Computed values

Q: What does r²SCAN+D3(BJ)-ATM give for a (10-11)-oriented surface of SnAlO3 [P-31m] (film thickness 10.8 Å)?
A: The calculated band gap is 1.69 eV.

Task: estimate the HSE06 hybrid DFT result for a (100)-oriented surface of W3Zr3N4 [C2] (film thickness 3.9 Å).
Answer: calculated band gap 0.00 eV

Task: estimate the HSE06 hybrid DFT result for a (110)-cut slab of AgZrHfMg (≈9 Å thick, Ag → Li substitution at the outermost Ag sites).
Answer: calculated band gap 0.00 eV

Q: What does HSEsol give for InSb2Se [R3m]?
A: The calculated band gap is 0.00 eV.

Q: What does HSE06 hybrid DFT give for the (100) surface of TiMo [Pmmn] (8.9 Å film)?
A: The calculated band gap is 0.00 eV.

Task: estimate the HSE06 hybrid DFT result for Ba2Ca2Cd2AsPBi2 [Cm].
Answer: calculated band gap 0.85 eV

Task: estimate the rMS-RPBEl result for a (010)-cut slab of SnAg5Au6 (t_film ≈ 9 Å, surface ∥ parent {11-20}_hex, Pd replacing the outermost Ag).
Answer: calculated band gap 0.00 eV

Task: estimate the TM result for the (100) surface of HgZnSeTe [Pmn21] (6.4 Å film).
Answer: calculated band gap 1.37 eV